With HSE06, we obtain for a F substitutional on O in quartz-type germania (charge 0, spin 1/2, about C1 symmetry, nucleus: O with 2 Ge at 1.73 to 1.76 Å, 3.42 Å from the atom with the most spin) (remark: this charge is never the stable one) a l = 1 component of the spin population in the atom's PAW sphere of 0.002 electrons.